TaNb3O8 in C2/m, -1% uniaxial strain along [100] by MACE-MPA-0 (machine-learned potential) → E_strained − E_unstrained 0.488 meV per atom, σ_uniaxial (tensile > 0) -1.257 GPa
PbBaZr2O6 in P4/mmm, -2% uniaxial deformation along [100] by PET-MAD-S 1.6 (machine-learned potential) → E_strained − E_unstrained 5.534 meV per atom, σ_uniaxial (tensile > 0) -6.209 GPa
CdZnTe2 in P3m1, +3% biaxial strain in the (0001) plane by LDA → E_strained − E_unstrained 14.63 meV per atom, half-trace of the in-plane stress tensor (compression negative) 2.468 GPa
InGa2AlO6 in R3, under biaxial strain of +1% in the (0001) plane by PBE → E_strained − E_unstrained 2.456 meV per atom, half-trace of the in-plane stress tensor (compression negative) 4.056 GPa
NbSi7C8 in P3m1, (0001) plane strained biaxially by +3%, remaining dimensions unchanged by PBEsol → E_strained − E_unstrained 32.17 meV per atom, half-trace of the in-plane stress tensor (compression negative) 14.98 GPa
Ni5Al3 in Cmmm, under biaxial strain of -1% in the (001) plane by EAM (force field) → E_strained − E_unstrained 2.044 meV per atom, half-trace of the in-plane stress tensor (compression negative) -2.965 GPa
MoIrGe2 in P21, under biaxial strain of -1.6% in the (001) plane by MACE-MPA-0 (machine-learned potential) → E_strained − E_unstrained 4.521 meV per atom, half-trace of the in-plane stress tensor (compression negative) -3.012 GPa
CdHgSeTe in P3m1, -1.5% uniaxial strain along [0001], other dimensions held by PBEsol → E_strained − E_unstrained 1.847 meV per atom, σ_uniaxial (tensile > 0) -1.150 GPa